Simulation summary

We ran HSE06 on Sr₂Ag₂CoO₂Se₂ in I4/mmm, tetragonal (remark: doubtful) and found that its theoretical energy band gap is 0.6 eV. When In₂GaAlN₄ in Amm2, orthorhombic (uniaxial strain ∥ [100]: +1%) is calculated with HSE06, the theoretical energy band gap is 1.9 eV. We ran HSE06 on Hf2W in C2/m and found that its theoretical energy band gap is 0.0 eV. When C₆F₄I₂ in P2₁/c, monoclinic (biaxial ε∥ = +1%, (001) plane) is calculated with vdW-DF3-opt2, the theoretical energy band gap is 2.7 eV. We ran PBEsol on MoN (molybdenum mononitride) in P6₃/mmc, hexagonal (biaxial ε∥ = -1.5%, (11-20) plane) and found that its theoretical energy band gap is 0.0 eV. Experimentally, unstrained MoN (hexagonal, ordered, P63mc) has a band gap of 0 eV (a metal, no gap). When ScAgZnAl in F-43m, cubic (same cell size and shape as ScCuZnAl) is calculated with HSE12, the theoretical energy band gap is 0.0 eV. When InBrI2 in P-1 (at 4 GPa) is calculated with r²SCAN+D3(BJ), the theoretical energy band gap is 0.8 eV. When MgCdHg₂Se₄ in P-1, triclinic (+2.4% (010) biaxial strain, out-of-plane dimension fixed) is calculated with PBEsol+D3(BJ), the theoretical energy band gap is 1.3 eV. When AgCo4 in I4/m (on the lattice of IrCo4) is calculated with r²SCAN, the theoretical energy band gap is 0.0 eV. We ran HSE06 on Ti₅Ag₃ in P4/mmm, tetragonal and found that its theoretical energy band gap is 0.0 eV. When MgPb₃Sn₂Te₆ in P3m1, trigonal is calculated with PBE0, the theoretical energy band gap is 1.3 eV. When C₆H₈O₅ in P2/c, monoclinic (under 1 GPa pressure) is calculated with HSE06+D3, the theoretical energy band gap is 3.9 eV. We ran r²SCAN on Ta₄RhSi in I422, tetragonal and found that its theoretical energy band gap is 0.0 eV. When GeSi₁₃ in Cm, monoclinic is calculated with HSE06@PBE, the theoretical energy band gap is 1.1 eV. When Rh₄NiAl₅ in P4/mmm, tetragonal (same cell size and shape as Co₄NiAl₅) is calculated with HSE06, the theoretical energy band gap is 0.0 eV. We ran revTPSS on Cs₂TcF₆ in P-3m1, trigonal and found that its theoretical energy band gap is 0.0 eV. We ran HSE06 on Ca₃Al₃Ge₂NbO₁₄ in P321, trigonal and found that its theoretical energy band gap is 5.5 eV. We ran PBEsol on Sn2ZrO4 in P42/mbc (on the lattice of Sn2TiO4) and found that its theoretical energy band gap is 1.3 eV. When Ga4PAsSb2 in I-42m (on the lattice of In4PAsSb2) is calculated with HSE06, the theoretical energy band gap is 0.0 eV. When SrAg2GeS4 in Pmn21 is calculated with r²SCAN, the theoretical energy band gap is 1.7 eV. Measurements on SrAg2GeS4 (tetragonal) find a band gap of 1.73 eV. We ran LDA on calcium metagermanate wollastonite (+2.4% (001) biaxial strain, out-of-plane dimension fixed) and found that its theoretical energy band gap is 3.3 eV. When Zr2VCo2Cu in P-1 is calculated with HSE06, the theoretical energy band gap is 0.0 eV. When Li₂RaGeSe₄ in I-42m, tetragonal is calculated with DD-r²SCANH, the theoretical energy band gap is 2.9 eV. When HfZr2Se6 in P-31c is calculated with HSE12s, the theoretical energy band gap is 1.0 eV.